Crystal	Space group	Case	Functional	Remark	Result	measured
IrPtGe4	No. 123	-	MACE-MPA-0 (machine-learned potential)	-	elastic stiffness coefficient c44 29.69 GPa; ν_VRH 0.405; polycrystalline longitudinal sound velocity 4.040 km/s; polycrystalline transverse sound velocity 1.614 km/s; θD from elastic constants 207.3 K	-
Zn3ScAlS6	R3m	-	HSE06+D3(BJ)	-	volume 20 Å3/atom	-
YZrPb	No. 129	-	vdW-DF-C09	-	DOS within ~0.4 eV of EF 0.827 states/eV per atom	-
Ti5Pd	Cmmm	+3% uniaxial strain along [100], other dimensions held	BEEF-vdW	-	DOS within ~0.2 eV of EF 1.607 states/eV per atom; E_strained − E_unstrained 7.213 meV atom⁻¹; axial stress under uniaxial loading (tensile positive) 4.934 GPa	-
Al2CO (aluminium monoxycarbide)	No. 166	at 3 GPa	r2SCAN	-	cell parameter a 3.046 Å; lattice parameter c 29.07 Å; density 3.496 g/cm^3; average nearest-neighbour interatomic distance 1.938 Å; shortest O–X distance (X in the first shell) 1.875 Å; d_max from O to its first coordination shell 1.982 Å	Al2CO (wurtzite, P63mc) at ambient pressure: density 3.09 g/cm³ (X-ray density)
V2O5 (divanadium pentoxide)	No. 2	+1% uniaxial strain along [100]	vdW-DF3-opt1	-	calculated bandgap 1.8 eV	V2O5 (phase not stated): optical gap 2.2 eV (undoped)
ZrAuCuAl	F-43m	-	HSE06	-	ΔEf -0.5 eV atom⁻¹	-
W2VSi6	No. 69	-	PBEsol	without LO-TO splitting	maximum zone-center phonon frequency (no LO-TO splitting) 443 cm^-1	-